DFT results

amorphous indium zinc oxide with an atomic In:Zn ratio of 2:1, O atom (bonded to 3 In and 2 Zn; 2.79 Å from the defect) at an O vacancy (charge +2; the missing O was bonded to 3 In; nearest metals In at 1.9 Å, In at 2.2 Å, In at 2.5 Å, In at 3.0 Å and In at 3.2 Å) by DFT-r2SCAN (remark: not checked against measurements; a learned potential made the glass; without the cell's charged background, about 0.2 eV higher per unit of positive charge; with the core hole its sign may differ) => initial-state O 1s core-level binding energy shift relative to the O average in the defect-free film 0.23 eV, initial-state O 1s core-level binding energy shift relative to the same atom in the defect-free structure 0.01 eV
amorphous indium zinc oxide with an atomic In:Zn ratio of 5:1, O atom (of a hydroxyl; neighbours In at 2.12 Å (which has 5 O), In at 2.21 Å (6 O); H at 0.993 Å; 0.99 Å from the defect) at interstitial H (charge +1; as a hydroxyl; nearest metals In at 2.6 Å, In at 2.7 Å, In at 2.8 Å, In at 2.9 Å and In at 3.1 Å) by DFT-r2SCAN (remark: not checked against measurements; a learned potential made the glass; without the cell's charged background, about 0.2 eV higher per unit of positive charge; with the core hole its sign may differ) => initial-state O 1s core-level binding energy shift relative to the O average in the defect-free film 0.58 eV, initial-state O 1s core-level binding energy shift relative to the same atom in the defect-free structure 0.89 eV
amorphous In-Ga-Zn oxide (In:Ga:Zn = 5:1:3), O atom (bonded to 4 In and 1 Zn; 2.76 Å from the defect) at an O vacancy holding one H (charge +1; as H on metal; the missing O was bonded to 2 In and 2 Zn; nearest metals Zn at 1.8 Å, In at 2.2 Å, In at 2.2 Å, Zn at 2.9 Å and Zn at 3.5 Å) by DFT-r2SCAN (remark: not checked against measurements; a learned potential made the glass; without the cell's charged background, about 0.2 eV higher per unit of positive charge; with the core hole its sign may differ) => initial-state O 1s core-level binding energy shift relative to the O average in the defect-free film 0.07 eV, initial-state O 1s core-level binding energy shift relative to the same atom in the defect-free structure 0.27 eV
amorphous indium gallium oxide with an atomic In:Ga ratio of 3:1, O atom (of a hydroxyl; neighbours Ga at 1.85 Å (which has 4 O), In at 2.27 Å (6 O), In at 2.40 Å (6 O); H at 0.977 Å; 0.98 Å from the defect) at interstitial H (charge -1; as a hydroxyl; nearest metals Ga at 2.3 Å, In at 2.6 Å, In at 2.8 Å, Ga at 3.0 Å and In at 3.3 Å) by DFT-r2SCAN (remark: not checked against measurements; a learned potential made the glass; the structure isn't a minimum in HSE06; it may ionize in a larger cell; metals trap two of the electrons, and in HSE06 such forms are almost never as stable as charge +1; includes a lasting rearrangement of the glass; without the cell's charged background, about 0.2 eV higher per unit of positive charge; with the core hole its sign may differ) => initial-state O 1s core-level binding energy shift relative to the O average in the defect-free film 1.12 eV, initial-state O 1s core-level binding energy shift relative to the same atom in the defect-free structure 0.87 eV
a-In–Ga–Zn–O with cation ratio In:Ga:Zn = 1:3:6, O atom (neighbours Ga at 1.94 Å (which has 4 O), Zn at 2.00 Å (5 O), Zn at 2.03 Å (4 O), In at 2.17 Å (5 O); 2.52 Å from the defect) at an O vacancy (charge +2; the missing O was bonded to 1 In, 1 Ga and 2 Zn; nearest metals Ga at 2.2 Å, Zn at 2.2 Å, Zn at 2.3 Å, In at 2.5 Å and Zn at 2.9 Å) by DFT-r2SCAN (remark: not checked against measurements; a learned potential made the glass; without the cell's charged background, about 0.2 eV higher per unit of positive charge; with the core hole its sign may differ) => initial-state O 1s core-level binding energy shift relative to the O average in the defect-free film 0.94 eV, initial-state O 1s core-level binding energy shift relative to the same atom in the defect-free structure 0.74 eV
a-In–Ga–Zn–O with cation ratio In:Ga:Zn = 1:3:2, O atom (bonded to 2 Ga and 2 Zn; 2.64 Å from the defect) at interstitial H (charge -1; as H on metal; nearest metals Zn at 1.6 Å, Ga at 1.9 Å, Ga at 2.7 Å, Zn at 2.7 Å and Zn at 3.6 Å) by DFT-r2SCAN (remark: not checked against measurements; a learned potential made the glass; usually not the lowest form at this charge; without the cell's charged background, about 0.2 eV higher per unit of positive charge; with the core hole its sign may differ) => initial-state O 1s core-level binding energy shift relative to the O average in the defect-free film 0.39 eV, initial-state O 1s core-level binding energy shift relative to the same atom in the defect-free structure -0.59 eV
amorphous indium gallium oxide with an atomic In:Ga ratio of 1:1, O atom (bonded to 3 In and 1 Ga; to 2 In and 1 Ga without the defect; 3.79 Å from the defect) at an O vacancy (charge 0; the missing O was bonded to 3 In and 1 Ga; nearest metals In at 1.6 Å, In at 2.0 Å, Ga at 2.4 Å, In at 2.4 Å and In at 3.7 Å) by DFT-r2SCAN (remark: not checked against measurements; a learned potential made the glass; with the core hole its sign may differ) => initial-state O 1s core-level binding energy shift relative to the O average in the defect-free film 0.25 eV, initial-state O 1s core-level binding energy shift relative to the same atom in the defect-free structure 0.28 eV
amorphous indium zinc oxide with an atomic In:Zn ratio of 1:2, O atom (bonded to 3 In and 1 Zn; 3.58 Å from the defect) at interstitial H (charge -1; as H on metal; nearest metals Zn at 1.9 Å, In at 1.9 Å, Zn at 1.9 Å, Zn at 3.2 Å and Zn at 3.2 Å) by DFT-r2SCAN (remark: not checked against measurements; a learned potential made the glass; usually not the lowest form at this charge; includes a lasting rearrangement of the glass; without the cell's charged background, about 0.2 eV higher per unit of positive charge; with the core hole its sign may differ) => initial-state O 1s core-level binding energy shift relative to the O average in the defect-free film 0.30 eV, initial-state O 1s core-level binding energy shift relative to the same atom in the defect-free structure -0.01 eV
amorphous indium zinc oxide with an atomic In:Zn ratio of 1:3, O atom (bonded to 4 Zn; 3.31 Å from the defect) at interstitial H (charge +1; as a hydroxyl; nearest metals Zn at 2.3 Å, Zn at 2.5 Å, In at 2.6 Å, In at 2.9 Å and Zn at 2.9 Å) by DFT-r2SCAN (remark: not checked against measurements; a learned potential made the glass; includes a lasting rearrangement of the glass; without the cell's charged background, about 0.2 eV higher per unit of positive charge; with the core hole its sign may differ) => initial-state O 1s core-level binding energy shift relative to the O average in the defect-free film 0.10 eV, initial-state O 1s core-level binding energy shift relative to the same atom in the defect-free structure 0.24 eV
amorphous In-Ga oxide (In:Ga = 1:2), O atom (bonded to 1 In and 2 Ga; 2.84 Å from the defect) at interstitial H (charge +1; as a hydroxyl; nearest metals Ga at 2.4 Å, Ga at 2.5 Å, In at 3.0 Å, Ga at 3.2 Å and Ga at 3.3 Å) by DFT-r2SCAN (remark: not checked against measurements; a learned potential made the glass; includes a lasting rearrangement of the glass; without the cell's charged background, about 0.2 eV higher per unit of positive charge; with the core hole its sign may differ) => initial-state O 1s core-level binding energy shift relative to the O average in the defect-free film -0.67 eV, initial-state O 1s core-level binding energy shift relative to the same atom in the defect-free structure -0.02 eV
amorphous gallium zinc oxide with an atomic Ga:Zn ratio of 2:1, O atom (bonded to 2 Ga and 1 Zn; 3.79 Å from the defect) at an O vacancy (charge 0; the missing O was bonded to 2 Ga and 1 Zn; nearest metals Ga at 1.4 Å, Zn at 1.7 Å, Ga at 1.8 Å, Zn at 3.3 Å and Ga at 3.5 Å) by DFT-r2SCAN (remark: not checked against measurements; a learned potential made the glass; with the core hole its sign may differ) => initial-state O 1s core-level binding energy shift relative to the O average in the defect-free film 0.10 eV, initial-state O 1s core-level binding energy shift relative to the same atom in the defect-free structure -0.04 eV
amorphous indium gallium oxide with an atomic In:Ga ratio of 2:1, O atom (bonded to 3 In and 1 Ga; 3.73 Å from the defect) at an O vacancy holding one H (charge +1; as H on metal; the missing O was bonded to 2 In and 1 Ga; nearest metals Ga at 1.9 Å, In at 2.1 Å, In at 2.4 Å, Ga at 3.0 Å and In at 3.1 Å) by DFT-r2SCAN (remark: not checked against measurements; a learned potential made the glass; without the cell's charged background, about 0.2 eV higher per unit of positive charge; with the core hole its sign may differ) => initial-state O 1s core-level binding energy shift relative to the O average in the defect-free film 0.05 eV, initial-state O 1s core-level binding energy shift relative to the same atom in the defect-free structure 0.08 eV
amorphous indium gallium oxide with an atomic In:Ga ratio of 1:5, O atom (bonded to 3 Ga; 2.65 Å from the defect) at interstitial H (charge -1; as H on metal; nearest metals Ga at 1.5 Å, Ga at 3.0 Å, Ga at 3.0 Å, Ga at 3.2 Å and Ga at 3.3 Å) by DFT-r2SCAN (remark: not checked against measurements; a learned potential made the glass; usually not the lowest form at this charge; without the cell's charged background, about 0.2 eV higher per unit of positive charge; with the core hole its sign may differ) => initial-state O 1s core-level binding energy shift relative to the O average in the defect-free film 0.13 eV, initial-state O 1s core-level binding energy shift relative to the same atom in the defect-free structure -0.19 eV
Ga₂O₃ (amorphous), O atom (bonded to 3 Ga; 2.45 Å from the defect) at an O vacancy (charge 0; the missing O was bonded to 3 Ga; nearest metals Ga at 1.4 Å, Ga at 1.7 Å, Ga at 2.5 Å, Ga at 3.3 Å and Ga at 3.4 Å) by DFT-r2SCAN (remark: not checked against measurements; a learned potential made the glass; with the core hole its sign may differ) => initial-state O 1s core-level binding energy shift relative to the O average in the defect-free film 0.36 eV, initial-state O 1s core-level binding energy shift relative to the same atom in the defect-free structure -0.03 eV
amorphous indium zinc oxide with an atomic In:Zn ratio of 1:1, O atom (bonded to 2 In and 2 Zn; 3.97 Å from the defect) at an O vacancy with one H 4.2 Å away (charge +1; as H on metal; the missing O was bonded to 3 In and 1 Zn; the metals nearest to the vacant site are In at 2.0 Å, In at 2.3 Å, In at 2.5 Å, Zn at 2.6 Å and Zn at 2.6 Å) by DFT-r2SCAN (remark: not checked against measurements; a learned potential made the glass; without the cell's charged background, about 0.2 eV higher per unit of positive charge; with the core hole its sign may differ) => initial-state O 1s core-level binding energy shift relative to the O average in the defect-free film -0.47 eV, initial-state O 1s core-level binding energy shift relative to the same atom in the defect-free structure -0.01 eV
a-In–Ga–Zn–O with cation ratio In:Ga:Zn = 4:1:1, O atom (bonded to 2 In and 1 Zn; 3.60 Å from the defect) at an O vacancy (charge 0; the missing O was bonded to 4 In; nearest metals In at 2.0 Å, In at 2.1 Å, In at 2.5 Å, In at 2.7 Å and Ga at 3.4 Å) by DFT-r2SCAN (remark: not checked against measurements; a learned potential made the glass; with the core hole its sign may differ) => initial-state O 1s core-level binding energy shift relative to the O average in the defect-free film -0.21 eV, initial-state O 1s core-level binding energy shift relative to the same atom in the defect-free structure 0.08 eV
amorphous In-Ga-Zn oxide (In:Ga:Zn = 1:4:1), O atom (bonded to 3 Ga; 3.72 Å from the defect) at interstitial H (charge -1; as a hydroxyl; nearest metals Zn at 2.3 Å, Ga at 2.3 Å, In at 2.5 Å, Ga at 2.8 Å and Ga at 3.0 Å) by DFT-r2SCAN (remark: not checked against measurements; a learned potential made the glass; metals trap two of the electrons, and in HSE06 such forms are almost never as stable as charge +1; without the cell's charged background, about 0.2 eV higher per unit of positive charge; with the core hole its sign may differ) => initial-state O 1s core-level binding energy shift relative to the O average in the defect-free film -0.18 eV, initial-state O 1s core-level binding energy shift relative to the same atom in the defect-free structure 0.06 eV
non-crystalline InGaZnO₄ formed by cooling at 3 kelvin per picosecond, O atom (bonded to 1 In, 1 Ga and 1 Zn; 2.98 Å from the defect) at an O vacancy (charge 0; the missing O was bonded to 2 In and 1 Ga; nearest metals In at 1.4 Å, In at 2.3 Å, Ga at 2.4 Å, In at 3.1 Å and Zn at 3.2 Å) by DFT-r2SCAN (remark: not checked against measurements; a learned potential made the glass; with the core hole its sign may differ) => initial-state O 1s core-level binding energy shift relative to the O average in the defect-free film -0.02 eV, initial-state O 1s core-level binding energy shift relative to the same atom in the defect-free structure -0.29 eV
a-In–Ga–Zn–O with cation ratio In:Ga:Zn = 2:3:1, O atom (bonded to 3 In; 3.65 Å from the defect) at an O vacancy with one H 2.9 Å away (charge -1; as H on metal; the missing O was bonded to 1 In and 2 Ga; the metals nearest to the vacant site are Ga at 1.4 Å, Ga at 1.6 Å, In at 2.2 Å, Ga at 2.8 Å and Ga at 3.5 Å) by DFT-r2SCAN (remark: not checked against measurements; a learned potential made the glass; metals trap two of the electrons, and in HSE06 such forms are almost never as stable as charge +1; without the cell's charged background, about 0.2 eV higher per unit of positive charge; with the core hole its sign may differ) => initial-state O 1s core-level binding energy shift relative to the O average in the defect-free film -0.35 eV, initial-state O 1s core-level binding energy shift relative to the same atom in the defect-free structure 0.03 eV
amorphous In2O3, O atom (bonded to 4 In; to 3 In without the defect; 2.19 Å from the defect) at interstitial H (charge -1; as a hydroxyl; nearest metals In at 2.4 Å, In at 2.6 Å, In at 2.6 Å, In at 2.9 Å and In at 2.9 Å) by DFT-r2SCAN (remark: not checked against measurements; a learned potential made the glass; it may ionize in a larger cell; metals trap two of the electrons, and in HSE06 such forms are almost never as stable as charge +1; includes a lasting rearrangement of the glass; without the cell's charged background, about 0.2 eV higher per unit of positive charge; with the core hole its sign may differ) => initial-state O 1s core-level binding energy shift relative to the O average in the defect-free film -0.22 eV, initial-state O 1s core-level binding energy shift relative to the same atom in the defect-free structure -0.19 eV
amorphous Ga-Zn oxide (Ga:Zn = 5:1), O atom (neighbours Ga at 1.83 Å (which has 4 O), Ga at 1.86 Å (4 O), Ga at 1.99 Å (5 O); 2.38 Å from the defect) at an O vacancy holding one H (charge +1; as H on metal; the missing O was bonded to 3 Ga; nearest metals Ga at 1.7 Å, Ga at 2.3 Å, Ga at 2.5 Å, Ga at 2.9 Å and Ga at 3.3 Å) by DFT-r2SCAN (remark: not checked against measurements; a learned potential made the glass; without the cell's charged background, about 0.2 eV higher per unit of positive charge; with the core hole its sign may differ) => initial-state O 1s core-level binding energy shift relative to the O average in the defect-free film 0.36 eV, initial-state O 1s core-level binding energy shift relative to the same atom in the defect-free structure 0.40 eV
a-In–Ga–Zn–O with cation ratio In:Ga:Zn = 3:2:1, O atom (of a hydroxyl; neighbours Ga at 2.07 Å (which has 4 O), In at 2.20 Å (6 O), In at 2.26 Å (7 O); H at 0.979 Å; 0.98 Å from the defect) at interstitial H (charge -1; as a hydroxyl; nearest metals Ga at 2.6 Å, Ga at 2.6 Å, In at 2.6 Å, Ga at 2.6 Å and In at 2.7 Å) by DFT-r2SCAN (remark: not checked against measurements; a learned potential made the glass; it may ionize in a larger cell; metals trap two of the electrons, and in HSE06 such forms are almost never as stable as charge +1; without the cell's charged background, about 0.2 eV higher per unit of positive charge; with the core hole its sign may differ) => initial-state O 1s core-level binding energy shift relative to the O average in the defect-free film 0.65 eV, initial-state O 1s core-level binding energy shift relative to the same atom in the defect-free structure 0.81 eV
a-In–Ga–Zn–O with cation ratio In:Ga:Zn = 10:1:1, O atom (neighbours In at 2.12 Å (which has 5 O), In at 2.13 Å (6 O), In at 2.22 Å (4 O), In at 2.52 Å (6 O); 3.56 Å from the defect) at an O vacancy holding one H (charge -1; as H on metal; the missing O was bonded to 3 In; nearest metals In at 1.8 Å, In at 2.2 Å, In at 2.2 Å, In at 2.9 Å and In at 3.6 Å) by DFT-r2SCAN (remark: not checked against measurements; a learned potential made the glass; it may ionize in a larger cell; metals trap two of the electrons, and in HSE06 such forms are almost never as stable as charge +1; without the cell's charged background, about 0.2 eV higher per unit of positive charge; with the core hole its sign may differ) => initial-state O 1s core-level binding energy shift relative to the O average in the defect-free film -0.41 eV, initial-state O 1s core-level binding energy shift relative to the same atom in the defect-free structure -0.43 eV
a-In–Ga–Zn–O with cation ratio In:Ga:Zn = 5:1:6, O atom (bonded to 1 In, 1 Ga and 1 Zn; 2.85 Å from the defect) at an O vacancy with one H 2.7 Å away (charge -1; as H on metal; the missing O was bonded to 2 In and 2 Zn; the metals nearest to the vacant site are In at 1.7 Å, Zn at 1.9 Å, In at 2.0 Å, Zn at 2.7 Å and Ga at 3.6 Å) by DFT-r2SCAN (remark: not checked against measurements; a learned potential made the glass; it may ionize in a larger cell; metals trap two of the electrons, and in HSE06 such forms are almost never as stable as charge +1; without the cell's charged background, about 0.2 eV higher per unit of positive charge; with the core hole its sign may differ) => initial-state O 1s core-level binding energy shift relative to the O average in the defect-free film 0.25 eV, initial-state O 1s core-level binding energy shift relative to the same atom in the defect-free structure -0.03 eV
amorphous gallium zinc oxide with an atomic Ga:Zn ratio of 1:2, O atom (bonded to 2 Ga and 1 Zn; 3.87 Å from the defect) at an O vacancy (charge +2; the missing O was bonded to 1 Ga and 2 Zn; nearest metals Zn at 1.8 Å, Ga at 1.9 Å, Zn at 2.2 Å, Ga at 3.1 Å and Zn at 3.4 Å) by DFT-r2SCAN (remark: not checked against measurements; a learned potential made the glass; includes a lasting rearrangement of the glass; without the cell's charged background, about 0.2 eV higher per unit of positive charge; with the core hole its sign may differ) => initial-state O 1s core-level binding energy shift relative to the O average in the defect-free film 0.09 eV, initial-state O 1s core-level binding energy shift relative to the same atom in the defect-free structure 0.19 eV
amorphous Ga-Zn oxide (Ga:Zn = 1:5), O atom (bonded to 3 Zn; to 4 Zn without the defect; 1.69 Å from the defect) at interstitial H (charge +1; as a hydroxyl; nearest metals Zn at 2.5 Å, Zn at 2.6 Å, Zn at 2.6 Å, Zn at 2.7 Å and Zn at 2.7 Å) by DFT-r2SCAN (remark: not checked against measurements; a learned potential made the glass; includes a lasting rearrangement of the glass; without the cell's charged background, about 0.2 eV higher per unit of positive charge; with the core hole its sign may differ) => initial-state O 1s core-level binding energy shift relative to the O average in the defect-free film -0.17 eV, initial-state O 1s core-level binding energy shift relative to the same atom in the defect-free structure -0.20 eV
amorphous In-Zn oxide (In:Zn = 1:5), O atom (bonded to 4 Zn; 3.39 Å from the defect) at an O vacancy (charge 0; the missing O was bonded to 1 In and 3 Zn; nearest metals Zn at 1.7 Å, In at 1.8 Å, Zn at 2.1 Å, Zn at 2.2 Å and Zn at 3.2 Å) by DFT-r2SCAN (remark: not checked against measurements; a learned potential made the glass; includes a lasting rearrangement of the glass; with the core hole its sign may differ) => initial-state O 1s core-level binding energy shift relative to the O average in the defect-free film 0.33 eV, initial-state O 1s core-level binding energy shift relative to the same atom in the defect-free structure 0.25 eV
amorphous gallium zinc oxide with an atomic Ga:Zn ratio of 1:1, O atom (bonded to 1 Ga and 2 Zn; 3.11 Å from the defect) at an O vacancy holding one H (charge +1; as H on metal; the missing O was bonded to 1 Ga and 2 Zn; nearest metals Ga at 1.7 Å, Zn at 2.0 Å, Zn at 2.2 Å, Zn at 2.9 Å and Zn at 3.8 Å) by DFT-r2SCAN (remark: not checked against measurements; a learned potential made the glass; without the cell's charged background, about 0.2 eV higher per unit of positive charge; with the core hole its sign may differ) => initial-state O 1s core-level binding energy shift relative to the O average in the defect-free film -0.46 eV, initial-state O 1s core-level binding energy shift relative to the same atom in the defect-free structure 0.29 eV
amorphous In-Ga-Zn oxide (In:Ga:Zn = 2:1:2), O atom (bonded to 1 Ga and 2 Zn; to 1 In, 1 Ga and 2 Zn without the defect; 3.36 Å from the defect) at an O vacancy with one H 2.1 Å away (charge -1; as H on metal; the missing O was bonded to 3 In and 1 Zn; the metals nearest to the vacant site are Zn at 1.7 Å, In at 1.7 Å, In at 2.1 Å, In at 2.6 Å and Zn at 3.6 Å) by DFT-r2SCAN (remark: not checked against measurements; a learned potential made the glass; it may ionize in a larger cell; metals trap two of the electrons, and in HSE06 such forms are almost never as stable as charge +1; without the cell's charged background, about 0.2 eV higher per unit of positive charge; with the core hole its sign may differ) => initial-state O 1s core-level binding energy shift relative to the O average in the defect-free film 0.14 eV, initial-state O 1s core-level binding energy shift relative to the same atom in the defect-free structure -0.29 eV
a-In–Ga–Zn–O with cation ratio In:Ga:Zn = 2:1:3, O atom (bonded to 1 In and 2 Zn; 2.74 Å from the defect) at interstitial H (charge +1; as a hydroxyl; nearest metals Zn at 2.4 Å, Zn at 2.5 Å, Zn at 2.6 Å, Ga at 2.9 Å and Zn at 3.2 Å) by DFT-r2SCAN (remark: not checked against measurements; a learned potential made the glass; includes a lasting rearrangement of the glass; without the cell's charged background, about 0.2 eV higher per unit of positive charge; with the core hole its sign may differ) => initial-state O 1s core-level binding energy shift relative to the O average in the defect-free film -0.71 eV, initial-state O 1s core-level binding energy shift relative to the same atom in the defect-free structure 0.04 eV
a-In–Ga–Zn–O with cation ratio In:Ga:Zn = 3:1:2, O atom (bonded to 3 In and 1 Ga; 3.32 Å from the defect) at interstitial H (charge +1; as a hydroxyl; nearest metals Zn at 2.5 Å, In at 2.5 Å, In at 2.8 Å, In at 2.9 Å and Ga at 2.9 Å) by DFT-r2SCAN (remark: not checked against measurements; a learned potential made the glass; without the cell's charged background, about 0.2 eV higher per unit of positive charge; with the core hole its sign may differ) => initial-state O 1s core-level binding energy shift relative to the O average in the defect-free film 0.80 eV, initial-state O 1s core-level binding energy shift relative to the same atom in the defect-free structure 0.11 eV
a-In–Ga–Zn–O with cation ratio In:Ga:Zn = 1:2:1, O atom (bonded to 2 Ga and 2 Zn; 3.00 Å from the defect) at interstitial H (charge -1; as H on metal; nearest metals Zn at 1.6 Å, Zn at 1.8 Å, Zn at 2.9 Å, In at 3.3 Å and Ga at 3.5 Å) by DFT-r2SCAN (remark: not checked against measurements; a learned potential made the glass; usually not the lowest form at this charge; includes a lasting rearrangement of the glass; without the cell's charged background, about 0.2 eV higher per unit of positive charge; with the core hole its sign may differ) => initial-state O 1s core-level binding energy shift relative to the O average in the defect-free film 0.75 eV, initial-state O 1s core-level binding energy shift relative to the same atom in the defect-free structure -0.10 eV